Computed values

PdSeS (P2_12_12_1, orthorhombic), carriers: electrons; HSE; electron mass in HSE06, in the lightest direction 0.31 mₑ; electron mass in HSE06, in the heaviest direction 0.92 mₑ; assured density-of-states mass of the electrons in HSE06 1.09 mₑ; complexity factor of the electrons in HSE06 3.8; assured complexity factor of the electrons in HSE06 3.8; least vertical distance from the electrons' band to the next, near its edge, in HSE06 0.04 eV